Calculated properties

PET-MAD-S 1.6 (machine-learned potential) gives LaInGa [P3m1] a C44 of 40.18 GPa, a Poisson's ratio (Voigt–Reuss–Hill average) of 0.277, a polycrystalline P-wave velocity of 4.040 km/s, a speed of sound (shear waves, polycrystal) of 2.245 km/s and a Debye temperature Θ_D from the average sound velocity of 250.8 K.